First-principles data

With LAK + Landauer transport, we obtain for the bcc W(110) / 7 F atoms per nm² / bcc W(110) junction (listed from the bottom up, close-packed rows parallel) (remark: the same calculation in r2SCAN missed its lab check on sharp joins of pure metals; an idealized interface) a resistance–area product (RA) of 1.42 fΩ m², a mean probability of electron backscattering at the interface of 49.8 % and a Landauer conductance divided by cross-sectional area of 0.3498 ×10¹⁵ S/m².